PBEsol predicts that tetragonal Na2I3BrF2 [I4mm] has a hole mass (harmonic mean over directions) of 0.914 m_e, a shear modulus (Hill average) of 6.49 GPa, a Young's modulus (Hill average) of 17.32 GPa, an elastic constant C11 of 23.90 GPa and an elastic constant C12 of 22.12 GPa.

PBEsol gives monoclinic ordered MgZnSi0.5Ge0.5O4 [Cm] (at a pressure of 12 GPa) a volume of 10.0 Å³ per atom.

PBEsol+DMFT predicts that monoclinic Nb2TaW6 [C2/m] has a largest lasting moment of a d shell in the paramagnet of 0.000 μB, a largest instantaneous moment of a d shell of 1.701 μB and a mass enhancement of the quasiparticles of 1.020.

LDA gives trigonal IrCo2 [P-3m1] ((0001) in-plane biaxial strain of +0.8%) a theoretical band gap of 0.00 eV.